With r2SCAN+rVV10, from the Fermi surface, we obtain for Ti3Mo3Ge2 (titanium molybdenum germanide) (R32, no. 155) a mean plasma frequency of 2.50 eV.
With r2SCAN, from the Fermi surface, we obtain for Y4BCF4 (P-3m1, no. 164) a mean plasma frequency of 2.62 eV.
With r2SCAN+rVV10, from the Fermi surface, we obtain for Zr3NiN (zirconium nickel nitride) (Cmcm, no. 63) a mean plasma frequency of 3.33 eV.
Calculations on ThCBr (C2/m, no. 12) with r2SCAN+rVV10, from the Fermi surface yield a mean plasma frequency of 2.96 eV.